First-principles data

Mn_i (intralayer) in free-standing monolayer 2H-WSe2 by HSE06 (remark: the same atoms are lower as another defect; such sites, shapes and spins missed their lab check) → Mn–Se bond length to the nearest neighbor (q = -1) 2.31 Å, Mn Bader charge, charge state -1 0.58 e
Mn_Mo defect in a free-standing 2H-MoSe2 monolayer by HSE06 (remark: such sites, shapes and spins missed their lab check) → Mn–Se bond length to the nearest neighbor (q = +1) 2.48 Å, Mn Bader charge, charge state +1 0.96 e, Mn–Se bond length to the nearest neighbor (q = 0) 2.45 Å, Mn Bader charge, charge state 0 0.98 e, Mn–Se bond length to the nearest neighbor (q = -1) 2.45 Å, Mn Bader charge, charge state -1 1.01 e